Calculated properties

With DFT (LDA), we obtain for Nb₂W₂Se₅Te₃ (Pm) (remark: doubtful: it includes the strain energy of another functional's geometry) a formation energy of -0.51 eV per atom.
Calculations on TiW (Cmmm) ((001) biaxial strain, ε_∥ = +2%, ε_⊥ = 0) with DFT-PBEsol yield a lowest optical phonon at the zone centre (negative if imaginary) of 146.1 cm⁻¹.
With DFT-PBEsol, we obtain for Zn7S4Se3 (R3m) a volume of 20.6 Å³ per atom.
With DFT-r2SCAN, we obtain for HfTiW₂Mo₂ (Imm2) a density of 12.39 g/cm³, a mean distance to the nearest neighbour of 2.794 Å, a lattice constant a of 5.270 Å, a lattice constant b of 5.331 Å, a lattice constant c of 7.498 Å and a mean distance from the Ti site to its 16 nearest neighbours of 3.142 Å.